| Compound | Symmetry | Theory | Formation energy [eV atom⁻¹] |
|---|---|---|---|
| trigonal ordered In0.25Ga0.75As0.25Sb0.75 | #156 | r²SCAN+SOC | -0.22 |